According to r2SCAN, SrCaPtGa (space group Amm2) has a shear modulus of 18.2 GPa, a Young's modulus of 47.2 GPa, a Poisson ratio of 0.30, a density of 6.02 g/cm³, a hydrostatic bulk modulus of 38.4 GPa and a universal anisotropy index of 0.43.